Calculated properties

* Nb5TaC3Se6 in Cm, no. 8: r2SCAN+D3(BJ)-ATM volume 18 A^3/atom
* Mo4Ta2C5 in P1, no. 1: PET-MAD-S 1.6 (machine-learned potential) volume 12 A^3/atom
* WScN3 in P2_1/m, no. 11: MACE-MPA-0 (machine-learned potential) volume 14 A^3/atom
* InTi3 in Pm-3m, no. 221: DFT-PBEsol volume 17 A^3/atom
* Rh2MoWO10 in Pmm2: DFT-r2SCAN volume 11 A^3/atom
* Sc2Y2Sb3Te in Cmmm, no. 65: DFT-PBEsol volume 27 A^3/atom
* Pb4W3MoHf8 in I4/mmm, no. 139: DFT-PBEsol volume 20 A^3/atom
* Y6Sb5Se in C2/m, no. 12: MACE-MPA-0 (machine-learned potential) volume 29 A^3/atom
* PdNi4Cu2 in Cm, no. 8: DFT-r2SCAN volume 11 A^3/atom
* Al10Ir3NiCo4Pt2 in Cm, no. 8: DFT-r2SCAN (remark: doubtful) volume 13 A^3/atom
* La2PTe in Pmmn, no. 59: DFT-r2SCAN volume 31 A^3/atom
* AgZn2Y3 in P-3m1, no. 164: PET-OMAD-S (machine-learned potential) volume 22 A^3/atom
* NiSrGe2 in R-3m, no. 166: MACE-MPA-0 (machine-learned potential) volume 21 A^3/atom
* Sr3CaO4 in Pm-3m: DFT-PBEsol volume 16 A^3/atom
* RbCdInI4Br2 in C2: DFT-r2SCAN volume 43 A^3/atom
* Sc3Pt3CuGe2 in P-62m: DFT-r2SCAN volume 17 A^3/atom